Calculated properties

At the r2SCAN with semicore states level, an O atom (bonded to 2 In and 1 Ga at 1.83 to 2.12 Å) in InGaZnO4 quenched into the amorphous state at 3 K ps⁻¹ (quenched structure 2, no defects) (remark: such values missed their lab check; a learned potential made the glass) shows a ¹⁷O quadrupole coupling constant (C_Q) of 5.61 MHz.
At the LAK on r2SCAN geometries level, an O atom (bonded to 2 In and 1 Ga; 3.31 Å from the defect) at interstitial H (charge -1; as H on metal; nearest metals In at 1.9 Å, In at 2.1 Å, In at 2.9 Å, In at 3.0 Å and Zn at 3.4 Å) in amorphous oxide with a metal composition of In:Ga:Zn = 4:1:1 (remark: such values missed their lab check; a learned potential made the glass; usually not the lowest form at this charge) shows a ¹⁷O quadrupole coupling constant (C_Q) of 4.71 MHz.
At the HSE06 on r2SCAN geometries level, an O atom (bonded to 1 Ga and 3 Zn; 2.74 Å from the defect) at interstitial H (charge -1; as a hydroxyl; nearest metals Zn at 2.3 Å, Ga at 2.4 Å, Zn at 2.7 Å, In at 2.8 Å and Ga at 2.8 Å) in amorphous In-Ga-Zn oxide (In:Ga:Zn = 3:1:2) (remark: such values missed their lab check; a learned potential made the glass; it may ionize in a larger cell; metals trap two of the electrons, and in HSE06 such forms are almost never as stable as charge +1; includes a lasting rearrangement of the glass) shows a ¹⁷O quadrupole coupling constant (C_Q) of -2.24 MHz.
At the r2SCAN with semicore states level, an O atom (bonded to 1 In, 1 Ga and 1 Zn at 1.80 to 2.14 Å) in amorphous oxide with a metal composition of In:Ga:Zn = 1:1:2 (quenched structure 4, no defects) (remark: such values missed their lab check; a learned potential made the glass) shows a ¹⁷O quadrupole coupling constant (C_Q) of 5.69 MHz.
According to HSE06 on r2SCAN geometries, an O atom (bonded to 1 In and 2 Ga; 2.63 Å from the defect) at interstitial H (charge -1; as H on metal; nearest metals In at 1.8 Å, In at 1.9 Å, Ga at 2.7 Å, Ga at 3.2 Å and In at 3.4 Å) in amorphous oxide with a metal composition of In:Ga:Zn = 2:2:1 (remark: such values missed their lab check; a learned potential made the glass; usually not the lowest form at this charge) has a ¹⁷O quadrupole coupling constant (C_Q) of 5.17 MHz.
At the LAK on r2SCAN geometries level, an O atom (bonded to 3 In and 1 Ga at 2.07 to 2.26 Å) in a-In-Ga-O (cation ratio In:Ga = 3:1) (quenched structure 2, no defects) (remark: such values missed their lab check; a learned potential made the glass) shows a ¹⁷O quadrupole coupling constant (C_Q) of -2.22 MHz.
At the HSE06 on r2SCAN geometries level, an O atom (bonded to 4 In; 3.21 Å from the defect) at interstitial H (charge -1; as H on metal; nearest metals Ga at 1.5 Å, In at 2.3 Å, In at 2.9 Å, In at 3.1 Å and In at 3.3 Å) in amorphous oxide with a metal composition of In:Ga:Zn = 2:1:1 (remark: such values missed their lab check; a learned potential made the glass; usually not the lowest form at this charge; includes a lasting rearrangement of the glass) shows a ¹⁷O quadrupole coupling constant (C_Q) of 3.11 MHz.
According to r2SCAN meta-GGA, an O atom (bonded to 2 In and 2 Zn; to 3 In and 1 Zn without the defect; 2.17 Å from the defect) at an O vacancy holding one H (charge -1; as H on metal; the missing O was bonded to 3 In and 1 Zn; nearest metals In at 1.7 Å, Zn at 2.0 Å, Zn at 2.2 Å, Zn at 2.7 Å and Zn at 3.0 Å) in amorphous In-Zn oxide (In:Zn = 1:3) (remark: such values missed their lab check; a learned potential made the glass; it may ionize in a larger cell; metals trap two of the electrons, and in HSE06 such forms are almost never as stable as charge +1) has a ¹⁷O quadrupole coupling constant (C_Q) of 3.85 MHz and a quadrupolar asymmetry parameter ηQ of 0.18.
At the LAK on r2SCAN geometries level, an O atom (bonded to 1 In, 1 Ga and 2 Zn; 3.67 Å from the defect) at interstitial H (charge +1; as a hydroxyl; nearest metals Zn at 2.4 Å, Zn at 2.5 Å, In at 2.8 Å, Ga at 3.0 Å and In at 3.1 Å) in amorphous oxide with a metal composition of In:Ga:Zn = 2:1:2 (remark: such values missed their lab check; a learned potential made the glass) shows a ¹⁷O quadrupole coupling constant (C_Q) of 2.20 MHz.
According to HSE06 on r2SCAN geometries, an O atom (bonded to 1 In and 3 Zn; 3.10 Å from the defect) at an O vacancy holding one H (charge +1; as H on metal; the missing O was bonded to 1 In and 3 Zn; nearest metals Zn at 1.9 Å, In at 1.9 Å, Zn at 2.1 Å, Zn at 2.6 Å and Zn at 3.3 Å) in amorphous In-Zn oxide (In:Zn = 1:1) (remark: such values missed their lab check; a learned potential made the glass) has a ¹⁷O quadrupole coupling constant (C_Q) of -1.46 MHz.
At the r2SCAN meta-GGA level, an O atom (bonded to 1 In and 2 Ga; 3.90 Å from the defect) at interstitial H (charge -1; as a hydroxyl; nearest metals Ga at 2.5 Å, In at 2.6 Å, Ga at 2.7 Å, Ga at 3.0 Å and Ga at 3.1 Å) in amorphous In-Ga oxide (In:Ga = 1:5) (remark: such values missed their lab check; a learned potential made the glass; metals trap two of the electrons, and in HSE06 such forms are almost never as stable as charge +1) shows a ¹⁷O quadrupole coupling constant (C_Q) of 5.41 MHz and a quadrupolar asymmetry parameter ηQ of 0.22.
At the LAK on r2SCAN geometries level, an O atom (bonded to 2 In and 1 Ga; 2.60 Å from the defect) at an O vacancy holding one H (charge -1; as H on metal; the missing O was bonded to 1 In, 2 Ga and 1 Zn; nearest metals Ga at 1.6 Å, In at 1.8 Å, Ga at 2.1 Å, Zn at 2.6 Å and Zn at 3.6 Å) in amorphous oxide with a metal composition of In:Ga:Zn = 1:2:1 (remark: such values missed their lab check; a learned potential made the glass; metals trap two of the electrons, and in HSE06 such forms are almost never as stable as charge +1) shows a ¹⁷O quadrupole coupling constant (C_Q) of 4.86 MHz.
According to HSE06 on r2SCAN geometries, an O atom (bonded to 1 In, 1 Ga and 2 Zn at 1.85 to 2.28 Å) in amorphous oxide with a metal composition of In:Ga:Zn = 1:4:1 (quenched structure 1, no defects) (remark: such values missed their lab check; a learned potential made the glass) has a ¹⁷O quadrupole coupling constant (C_Q) of -3.22 MHz.
At the LAK on r2SCAN geometries level, an O atom (bonded to 4 In; 3.17 Å from the defect) at an O vacancy holding two H (charge +2; as one H on metal and a hydroxyl; the missing O was bonded to 3 In; nearest metals In at 2.0 Å, In at 2.2 Å, In at 2.2 Å, Ga at 3.0 Å and Zn at 3.1 Å) in amorphous oxide with a metal composition of In:Ga:Zn = 4:2:3 (remark: such values missed their lab check; a learned potential made the glass) shows a ¹⁷O quadrupole coupling constant (C_Q) of 2.56 MHz.
According to LAK on r2SCAN geometries, an O atom (bonded to 1 In and 3 Zn at 1.97 to 2.11 Å) in amorphous oxide with a metal composition of In:Ga:Zn = 5:1:6 (quenched structure 1, no defects) (remark: such values missed their lab check; a learned potential made the glass) has a ¹⁷O quadrupole coupling constant (C_Q) of 2.10 MHz.